We ran r²SCAN on Zn$_{2}$MnAl$_{3}$S$_{8}$ (space group R$\bar{3}$m) and found that its volume is 18.1 Å³/atom.

We ran r²SCAN+rVV10 shifted to the HSE06 gap on K$_{3}$CeU$_{2}$Te$_{6}$ (space group C2/m) and found that its refractive index at long wavelengths is 2.57, its electronic permittivity is 6.62, its refractive index at 589 nm is 2.36, its birefringence at long wavelengths is 0.376, its birefringence at 589 nm is 0.168 and its onset of direct absorption at 1 per μm is 1.35 eV.

When CuSn(PO4)2 (space group P21/m) is calculated with r²SCAN, the elastic constant (C46) is 12.8 GPa.

We ran r²SCAN on AgCu(SO4)2 (space group R-3) and found that its energy above hull is 41 meV/atom, its cohesive energy is 4.02 eV/atom and its density is 4.40 g/cm³.

When Mg8Pd (space group I4/mmm) is calculated with r²SCAN, the width of hyperbolic range is 0.00 eV and the mean interband ε2 from 800 to 2500 nm is 54.

When Ca3Pd2Au4 (space group C2/m) is calculated with r²SCAN, the mean Bader charge (Ca) is 1.44 e, the mean Bader charge (Pd) is -0.55 e and the mean Bader charge (Au) is -0.81 e.

We ran r²SCAN on Mg$_{2}$ZnIn (space group P4/mmm) and found that its permittivity at 633 nm (ε1) is -20 and its permittivity at 633 nm (ε2) is 22.

When CsBaMoF6 (space group Imma) is calculated with r²SCAN+U, the electron effective mass is 1.20 m_e.

When YScZn6 (space group P4/mmm) is calculated with r²SCAN, the interband ε2 (0.5 eV) is 8.6, the interband ε2 (0.75 eV) is 7.2, the interband ε2 (1 eV) is 8.5, the interband ε2 (1.25 eV) is 12, the interband ε2 (1.5 eV) is 18 and the interband ε2 (2 eV) is 21.

When YPt$_{5}$Si (space group P4/mmm) is calculated with r²SCAN, the interband ε2 (3 eV) is 19 and the interband ε2 (5 eV) is 9.9.

We ran r²SCAN on Ni6SbSe2 (space group I4mm) and found that its resistivity times mean free path along worst axis is 42.1 ×10⁻¹⁶ Ω m² and its spin polarisation of current is 31 %.

We ran r²SCAN on Ag2Al5 (space group R-3m) and found that its absorption of a small sphere in water (400 to 700 nm) is 6.4 μm²/μm³ and its absorption of a small sphere in water (700 to 1350 nm) is 1.6 μm²/μm³.